Computed values

According to PET-OMat-S (machine-learned potential), NiMnZnO₄ (Imma, orthorhombic) (remark: without LO-TO splitting) has a highest optical phonon frequency at Γ of 640 cm^-1.

According to WC, WC-type vanadium nitride (P6̄m2, hexagonal) (remark: doubtful) has a DOS within ~0.2 eV of E_F of 0.144 states/eV per atom.

According to DFT-r2SCAN, OsMnVHf (F4̄3m, cubic) has a formation energy of -0.29 eV atom⁻¹.

According to DFT-PBEsol, AlInSc₃N₅ (R3m, rhombohedral) ((0001) plane strained biaxially by +3%, remaining dimensions unchanged) has a mean nearest-neighbour (NN) spacing of 2.240 Å, a shortest N–X distance (X in the first shell) of 2.164 Å and a longest N bond length in the first coordination shell of 2.359 Å.